{"formula": "amorphous Al2O3 on amorphous InGaZnO4", "case": "Ga atom (bonded to 3 O at 1.77 to 1.80 Å and 1 S at 2.28 Å; bonded to the added S; 1.0 Å into the amorphous InGaZnO4 from the interface) at an O vacancy with added S (charge +2; 1.6 Å into the amorphous InGaZnO4 from the interface) in a stack", "xc": "PBEsol ΔSCF on HSE06 geometries", "remark": "atoms' shifts narrowly missed their lab check; one small model of the interface", "core-level Ga 2p binding-energy shift (relative to the same atom without the defect) [eV]": 0.85, "initial-state part of the Ga 2p shift (relative to the same atom without the defect) [eV]": 1.15, "final-state (screening) part of the Ga 2p shift (relative to the same atom without the defect) [eV]": -0.30}